Calculated properties

HSE06 predicts that a (0001)-oriented hexagonal LaH3O3 surface (d_slab = 5.7 Å) has an ionization energy of 6.48 eV.
PBEsol predicts that a 2D form of germanium telluride (GeTe) (remark: doubtful) has an ionization energy of 5.21 eV.
HISS gives a sheet of NiTeS (remark: doubtful) an ionization energy of 4.47 eV.
PBEsol gives a (010)-oriented La2OS2 surface [Cmc21] (d_slab = 22.9 Å) an ionization energy of 4.71 eV.